Computed values

According to optB88-vdW//rev-vdW-DF2, HBr/Mo(111) (remark: the same calculation in rev-vdW-DF2 missed its lab check on binding energies) has a ΔG of adsorption at 200 °C and a pressure of 10 Pa, harmonic adsorbate model of 0.55 eV, a ΔG of adsorption at 300 °C and a pressure of 10 Pa, harmonic adsorbate model of 0.76 eV and a ΔG of adsorption at 400 °C and a pressure of 10 Pa, harmonic adsorbate model of 0.97 eV.
According to r²SCAN+rVV10//rev-vdW-DF2, CH3CH2CH3/Ru(0001) (remark: the same calculation in rev-vdW-DF2 missed its lab check on binding energies) has a ΔG of adsorption at 200 °C and a pressure of 10 Pa, harmonic adsorbate model of 0.53 eV, a ΔG of adsorption at 300 °C and a pressure of 10 Pa, harmonic adsorbate model of 0.74 eV and a ΔG of adsorption at 400 °C and a pressure of 10 Pa, harmonic adsorbate model of 0.96 eV.
According to optB88-vdW//rev-vdW-DF2, Si3H8* on Si-terminated IrSi(011) (setting with b < a < c) (remark: the same calculation in rev-vdW-DF2 missed its lab check on binding energies; some starts fell apart, so it may be short-lived) has a ΔG of adsorption at 200 °C and a pressure of 10 Pa, harmonic adsorbate model of 0.61 eV, a ΔG of adsorption at 300 °C and a pressure of 10 Pa, harmonic adsorbate model of 0.86 eV and a ΔG of adsorption at 400 °C and a pressure of 10 Pa, harmonic adsorbate model of 1.11 eV.
At the optB88-vdW//rev-vdW-DF2 level, SiH3N(CH3)2 on the Si-terminated (111) surface of NiSi2 (remark: the same calculation in rev-vdW-DF2 missed its lab check on binding energies) shows a ΔG of adsorption at 200 °C and a pressure of 10 Pa, harmonic adsorbate model of 0.45 eV, a ΔG of adsorption at 300 °C and a pressure of 10 Pa, harmonic adsorbate model of 0.72 eV and a ΔG of adsorption at 400 °C and a pressure of 10 Pa, harmonic adsorbate model of 1.00 eV.
At the r²SCAN+rVV10//rev-vdW-DF2 level, SiI3N(C(CH3)(NCH3))(CH3) on a δ-Ni2Si(100) surface with an outermost Ni layer (Miller indices for b < a < c) (remark: the same calculation in rev-vdW-DF2 missed its lab check on binding energies; a lower, chelated state may have been missed; some starts fell apart, so it may be short-lived) shows a ΔG of adsorption at 200 °C and a pressure of 10 Pa, harmonic adsorbate model of -0.58 eV, a ΔG of adsorption at 300 °C and a pressure of 10 Pa, harmonic adsorbate model of -0.24 eV and a ΔG of adsorption at 400 °C and a pressure of 10 Pa, harmonic adsorbate model of 0.09 eV.
At the r²SCAN+rVV10//rev-vdW-DF2 level, SiH3F on the Mo/Si-terminated (110) surface of tetragonal MoSi2 (remark: the same calculation in rev-vdW-DF2 missed its lab check on binding energies) shows a ΔG of adsorption at 200 °C and a pressure of 10 Pa, harmonic adsorbate model of -0.36 eV, a ΔG of adsorption at 300 °C and a pressure of 10 Pa, harmonic adsorbate model of -0.11 eV and a ΔG of adsorption at 400 °C and a pressure of 10 Pa, harmonic adsorbate model of 0.13 eV.
According to RPBE//rev-vdW-DF2, IrF5 on Al/Ir-terminated IrAl(110) (remark: the same calculation in rev-vdW-DF2 missed its lab check on binding energies; some starts fell apart, so it may be short-lived) has a ΔG of adsorption at 200 °C and a pressure of 10 Pa, harmonic adsorbate model of -3.10 eV, a ΔG of adsorption at 300 °C and a pressure of 10 Pa, harmonic adsorbate model of -2.80 eV and a ΔG of adsorption at 400 °C and a pressure of 10 Pa, harmonic adsorbate model of -2.49 eV.
At the rev-vdW-DF2 level, SiH3CH2CHCH2 adsorbed on Co/Si-terminated CoSi(100) (remark: this method missed its lab check on binding energies; some starts fell apart, so it may be short-lived) shows a ΔG of adsorption at 200 °C and a pressure of 10 Pa, harmonic adsorbate model of -0.79 eV, a ΔG of adsorption at 300 °C and a pressure of 10 Pa, harmonic adsorbate model of -0.50 eV and a ΔG of adsorption at 400 °C and a pressure of 10 Pa, harmonic adsorbate model of -0.21 eV.
According to optB88-vdW//rev-vdW-DF2, HN(CH3)2 on N/Ti-terminated TiN(100) (remark: the same calculation in rev-vdW-DF2 missed its lab check on binding energies) has a ΔG of adsorption at 200 °C and a pressure of 10 Pa, harmonic adsorbate model of 0.17 eV, a ΔG of adsorption at 300 °C and a pressure of 10 Pa, harmonic adsorbate model of 0.42 eV and a ΔG of adsorption at 400 °C and a pressure of 10 Pa, harmonic adsorbate model of 0.67 eV.
According to rev-vdW-DF2, adsorbed SiBrCl3 on Si-terminated tetragonal WSi2(112) (remark: this method missed its lab check on binding energies) has a ΔG of adsorption at 200 °C and a pressure of 10 Pa, harmonic adsorbate model of 0.81 eV, a ΔG of adsorption at 300 °C and a pressure of 10 Pa, harmonic adsorbate model of 1.06 eV and a ΔG of adsorption at 400 °C and a pressure of 10 Pa, harmonic adsorbate model of 1.30 eV.
According to rev-vdW-DF2, CH3Cl/Cu(111) (remark: this method missed its lab check on binding energies) has a ΔG of adsorption at 200 °C and a pressure of 10 Pa, harmonic adsorbate model of 0.72 eV, a ΔG of adsorption at 300 °C and a pressure of 10 Pa, harmonic adsorbate model of 0.92 eV and a ΔG of adsorption at 400 °C and a pressure of 10 Pa, harmonic adsorbate model of 1.12 eV.
At the rev-vdW-DF2 level, SiO adsorbed on Rh(211) (remark: this method missed its lab check on binding energies) shows a ΔG of adsorption at 200 °C and a pressure of 10 Pa, harmonic adsorbate model of -2.69 eV, a ΔG of adsorption at 300 °C and a pressure of 10 Pa, harmonic adsorbate model of -2.44 eV and a ΔG of adsorption at 400 °C and a pressure of 10 Pa, harmonic adsorbate model of -2.19 eV.
At the rev-vdW-DF2 level, Cu(Me-amd) adsorbed on Al-terminated θ-CuAl2(001) (Me-amd: N,N'-dimethylacetamidinate) (remark: this method missed its lab check on binding energies; some starts fell apart, so it may be short-lived) shows a ΔG of adsorption at 200 °C and a pressure of 10 Pa, harmonic adsorbate model of -2.84 eV, a ΔG of adsorption at 300 °C and a pressure of 10 Pa, harmonic adsorbate model of -2.52 eV and a ΔG of adsorption at 400 °C and a pressure of 10 Pa, harmonic adsorbate model of -2.22 eV.
At the optB88-vdW//rev-vdW-DF2 level, PH3 on Ni/Si-terminated NiSi(111) (remark: the same calculation in rev-vdW-DF2 missed its lab check on binding energies) shows a ΔG of adsorption at 200 °C and a pressure of 10 Pa, harmonic adsorbate model of 0.41 eV, a ΔG of adsorption at 300 °C and a pressure of 10 Pa, harmonic adsorbate model of 0.64 eV and a ΔG of adsorption at 400 °C and a pressure of 10 Pa, harmonic adsorbate model of 0.87 eV.
According to r²SCAN+rVV10//rev-vdW-DF2, AlF adsorbed on W(110) (remark: the same calculation in rev-vdW-DF2 missed its lab check on binding energies) has a ΔG of adsorption at 200 °C and a pressure of 10 Pa, harmonic adsorbate model of -2.06 eV, a ΔG of adsorption at 300 °C and a pressure of 10 Pa, harmonic adsorbate model of -1.83 eV and a ΔG of adsorption at 400 °C and a pressure of 10 Pa, harmonic adsorbate model of -1.60 eV.
At the rev-vdW-DF2 level, cyclo-C(CH2CH3)CH2CH2CH2CH adsorbed on Ir(111) (remark: this method missed its lab check on binding energies) shows a ΔG of adsorption at 200 °C and a pressure of 10 Pa, harmonic adsorbate model of -0.10 eV, a ΔG of adsorption at 300 °C and a pressure of 10 Pa, harmonic adsorbate model of 0.20 eV and a ΔG of adsorption at 400 °C and a pressure of 10 Pa, harmonic adsorbate model of 0.49 eV.
According to rev-vdW-DF2, cyclo[CH2CH2CH2CH2CHCH]/RuAl(100) adsorption system (Al-terminated surface) (remark: this method missed its lab check on binding energies) has a ΔG of adsorption at 200 °C and a pressure of 10 Pa, harmonic adsorbate model of 0.44 eV, a ΔG of adsorption at 300 °C and a pressure of 10 Pa, harmonic adsorbate model of 0.71 eV and a ΔG of adsorption at 400 °C and a pressure of 10 Pa, harmonic adsorbate model of 0.98 eV.
According to rev-vdW-DF2, PtCl2(CO)2* on Si-terminated PtSi(011) (setting with b < a < c) (remark: this method missed its lab check on binding energies; a pose with a barely broken bond is lower; some starts fell apart, so it may be short-lived) has a ΔG of adsorption at 200 °C and a pressure of 10 Pa, harmonic adsorbate model of -0.46 eV, a ΔG of adsorption at 300 °C and a pressure of 10 Pa, harmonic adsorbate model of -0.19 eV and a ΔG of adsorption at 400 °C and a pressure of 10 Pa, harmonic adsorbate model of 0.07 eV.
According to optB88-vdW//rev-vdW-DF2, Rh(CH2CHCH2)(CO)2 adsorbed on Si-terminated MnP-type RhSi(011) (axes b < a < c) (remark: the same calculation in rev-vdW-DF2 missed its lab check on binding energies) has a ΔG of adsorption at 200 °C and a pressure of 10 Pa, harmonic adsorbate model of -1.19 eV, a ΔG of adsorption at 300 °C and a pressure of 10 Pa, harmonic adsorbate model of -0.88 eV and a ΔG of adsorption at 400 °C and a pressure of 10 Pa, harmonic adsorbate model of -0.56 eV.
According to r²SCAN+rVV10//rev-vdW-DF2, Al(Me-amd)I2 adsorbed on Al/Co-terminated CoAl(110) (Me-amd: N,N'-dimethylacetamidinate) (remark: the same calculation in rev-vdW-DF2 missed its lab check on binding energies; an adsorbate has partly split; the slab's lower magnetic state isn't used) has a ΔG of adsorption at 200 °C and a pressure of 10 Pa, harmonic adsorbate model of -2.39 eV, a ΔG of adsorption at 300 °C and a pressure of 10 Pa, harmonic adsorbate model of -2.10 eV and a ΔG of adsorption at 400 °C and a pressure of 10 Pa, harmonic adsorbate model of -1.81 eV.
According to rev-vdW-DF2, adsorbed Al(C2H5)Cl2 on the Al-terminated γ-TiAl(110) surface (remark: this method missed its lab check on binding energies) has a ΔG of adsorption at 200 °C and a pressure of 10 Pa, harmonic adsorbate model of -0.47 eV, a ΔG of adsorption at 300 °C and a pressure of 10 Pa, harmonic adsorbate model of -0.20 eV and a ΔG of adsorption at 400 °C and a pressure of 10 Pa, harmonic adsorbate model of 0.07 eV.
According to rev-vdW-DF2, H2/Pt(111) (remark: this method missed its lab check on binding energies) has a ΔG of adsorption at 200 °C and a pressure of 10 Pa, harmonic adsorbate model of 0.65 eV, a ΔG of adsorption at 300 °C and a pressure of 10 Pa, harmonic adsorbate model of 0.78 eV and a ΔG of adsorption at 400 °C and a pressure of 10 Pa, harmonic adsorbate model of 0.91 eV.
At the rev-vdW-DF2 level, C2H4 adsorbed on Si-terminated ZrSi2(021) (axes c < a < b) (remark: this method missed its lab check on binding energies) shows a ΔG of adsorption at 200 °C and a pressure of 10 Pa, harmonic adsorbate model of -0.01 eV, a ΔG of adsorption at 300 °C and a pressure of 10 Pa, harmonic adsorbate model of 0.25 eV and a ΔG of adsorption at 400 °C and a pressure of 10 Pa, harmonic adsorbate model of 0.50 eV.
At the rev-vdW-DF2 level, CH3I on the Al-terminated (110) surface of Al3Ti (remark: this method missed its lab check on binding energies) shows a ΔG of adsorption at 200 °C and a pressure of 10 Pa, harmonic adsorbate model of 0.65 eV, a ΔG of adsorption at 300 °C and a pressure of 10 Pa, harmonic adsorbate model of 0.86 eV and a ΔG of adsorption at 400 °C and a pressure of 10 Pa, harmonic adsorbate model of 1.07 eV.